{"compound": "Ca2Al7Si", "space_group": "P4mm", "method": "DFT-r2SCAN", "solar absorptance α_s (flat surface) [%]": 39, "plasmonic quality factor −ε_1/ε_2 at 532 nm": 0.07, "R(532 nm) [%]": 61, "visible light transmittance of a film 10 nm thick [%]": 14, "reflectivity difference ΔR between polarisations at λ = 532 nm [points]": 1}
{"compound": "tantalum dihydride", "space_group": "Fm-3m", "method": "derived from r²SCAN and from Eliashberg theory (on PBEsol's linear response)", "thermodynamic critical magnetic field at 0 K [mT]": 62}
{"compound": "Na3(SeO3)F", "space_group": "R3m", "method": "DFT-r2SCAN", "energy relative to the most stable decomposition products [meV per atom]": -9}
{"compound": "NaGaS2", "space_group": "I-42d", "method": "DFT-r2SCAN", "ρ [g/cm³]": 2.86, "cohesive energy per atom [eV per atom]": 3.59}